[our DFT code (LDA)] Sb dissolved in Ag at 500°C under +0.9 GPa (remark: positive pressure is hydrostatic tension): exchange barrier = 0.530 eV, solute's relaxation volume = 7.70 Å³, activation energy of the solute's diffusion = 1.53 eV, log10 of the solute's D in cm²/s = -11.92
[our DFT code (LDA)] Fe dissolved in Al at 520°C under +1 GPa (remark: positive pressure is hydrostatic tension): exchange barrier = 1.62 eV, attempt frequency = 3.19 THz, activation energy of the solute's diffusion = 2.32 eV, log10 of the solute's D in cm²/s = -16.61
[GGA-PBEsol] isolated Ag atom in bulk Rh at a temperature of 770 °C: exchange barrier = 1.10 eV, attempt frequency = 3.59 THz
[VASP (PBE)] Bi in Ir at 800 °C and −0.5 GPa (remark: positive pressure is hydrostatic tension): exchange barrier = 0.454 eV, solute's relaxation volume = 8.74 Å³, attempt frequency = 1.94 THz, log10 of the solute's D in cm²/s = -15.35
[our DFT code (LDA)] Tl dissolved in Ag at 500°C under −1.5 GPa (remark: positive pressure is hydrostatic tension): exchange barrier = 0.422 eV, solute's relaxation volume = 7.00 Å³, activation energy of the solute's diffusion = 1.89 eV, log10 of the solute's D in cm²/s = -14.19